{"formula": "TaV₄Pd", "sg": "Cmmm, orthorhombic", "xc": "DFT (r2SCAN)", "mean bond length at the Ta site for 8-fold coordination [Å]": 2.676}
{"formula": "Ta₄V₄Pd", "sg": "Cm, monoclinic", "xc": "DFT (r2SCAN)", "mean bond length at the Ta site for 8-fold coordination [Å]": 2.753, "mean bond length at the V site for 8-fold coordination [Å]": 2.693}
{"formula": "TaV₄Ni", "sg": "Cmmm, orthorhombic", "xc": "DFT (r2SCAN)", "mean bond length at the Ta site for 8-fold coordination [Å]": 2.628}
{"formula": "Nb₆TaMo₄Ti", "sg": "Immm, orthorhombic", "xc": "DFT (r2SCAN)", "mean bond length at the Ta site for 8-fold coordination [Å]": 2.833}